DFT results

According to r²SCAN, an O atom (bonded to 1 In, 1 Ga and 2 Zn; 3.04 Å from the defect) at an O vacancy (charge 0; the missing O was bonded to 1 Ga and 2 Zn; nearest metals Ga at 1.4 Å, Zn at 1.8 Å, Zn at 1.9 Å, Ga at 2.9 Å and Ga at 3.0 Å) in amorphous InGaZnO$_{4}$ generated with a cooling rate of 3 K/ps (remark: not checked against measurements; a learned potential made the glass; with the core hole its sign may differ) has an initial-state ΔBE(O 1s) vs. the O mean in the defect-free film of 0.13 eV and an initial-state contribution to the O 1s binding energy shift, referenced to the same atom with no defect present of -0.33 eV.